Formula; System; Method; Remark; Binding energy of the occupied level numbered 5 from the HOMO, degenerate sets counted once [eV]; Binding energy of the occupied level numbered 6 from the HOMO, degenerate sets counted once [eV]; Binding energy of the occupied level numbered 7 from the HOMO, degenerate sets counted once [eV]
gaseous C4H2; name: butadiyne; G0W0@ωB97X-D3(BJ)//ωB97X-D3(BJ); not checked against measurements; 20.6; 24.2; 25.6